DFT results

* Hf2S5SeTi (#1): rVV10 bulk modulus B 40 GPa
* CdO4Zn3 (#115): DFT (LDA) bulk modulus B 146 GPa
* Pd2TiZr3 (#38): EAM (force field) (remark: doubtful: it relaxed to a cell whose proportions differ from the given one's by over 8%) bulk modulus B 129 GPa
* AlAsGaSb (#26): PET-OMAD-S (machine-learned potential) bulk modulus B 56 GPa
* CRuZr (#189): PET-OMAD-S (machine-learned potential) bulk modulus B 254 GPa
* LuO8PSbY (#119): DFT-PBEsol bulk modulus B 141 GPa
* AlBa2NbO6 (#225): DFT-PBEsol bulk modulus B 173 GPa
* MgNiO2 (#141): rigid-ion Morse (force field) (remark: not the ground state) bulk modulus B 181 GPa
* PtTaTiW (#99): DFT-PBEsol bulk modulus B 233 GPa
* CsVP2 (Fd-3m): DFT-PBEsol bulk modulus B 48 GPa
* BaCa2I4Br2 (C2): DFT-PBEsol bulk modulus B 19 GPa
* Zn7SeS5Te (Cm): Stillinger-Weber (force field) bulk modulus B 85 GPa
* AlAs4Ga4P (#160): DFT-PBEsol bulk modulus B 73 GPa
* CCdN2 (#12): DFT-PBEsol bulk modulus B 98 GPa
* Bi2Cs2K2Zn (#166): DFT (LDA) bulk modulus B 15 GPa
* Hg4Cd3Se2Te5 (R3m): PET-OMat-S (machine-learned potential) bulk modulus B 36 GPa
* InGaPBi (P3m1): WC bulk modulus B 51 GPa
* Al2As2Ba (#166): PET-OMat-S (machine-learned potential) bulk modulus B 52 GPa
* Au3Cu2In (#187): DFT-PBEsol bulk modulus B 138 GPa
* MoNb6Sn (#200): DFT-PBEsol bulk modulus B 192 GPa
* Ga2GeSe (I-42d): hybrid DFT (HSE06) bulk modulus B 58 GPa
* MgNiPt2 (#65): hybrid DFT (HSE06) bulk modulus B 161 GPa
* CaMo2O8Sr (#82): DFT-PBEsol bulk modulus B 76 GPa
* AgMg2BO4 (I-42m): PET-OMat-S (machine-learned potential) bulk modulus B 132 GPa